First-principles data

[Ge(C<sub>6</sub>H<sub>4</sub>O<sub>2</sub>)<sub>2</sub>(H<sub>2</sub>O)<sub>2</sub>] in aqueous solution, octahedral, singlet, ligand bound by 4 phenolic O; ligand, in any protonation state: catecholate
functional: B3LYP-D4/C-PCM with 12 explicit outer waters
mean bond length from Ge to the ligand's phenolic O: 1.881 Å
mean germanium–oxygen distance for inner-sphere water ligands: 1.978 Å
hydrogen-bond number N<sub>HB</sub> (donor: solute, acceptor: outer waters): 4
no. of H-bonds accepted from outer H₂O: 4